a calculation of effective masses (r²SCAN on HSE06's structure, without spin-orbit coupling) predicts that SrGa₂O₄ (space group I-4, #82) has a smallest principal effective mass of holes of 1.45 m₀, a hole effective mass in the heaviest direction of 4.75 m₀, an energy separation between the highest and second-highest valence bands at the VBM k-point of 0.34 eV, a smallest r²SCAN direct gap between the first and second conduction bands near the band edge of 3.56 eV and a minimum energy spacing between the highest and second-highest valence bands near the band edge of 0.23 eV.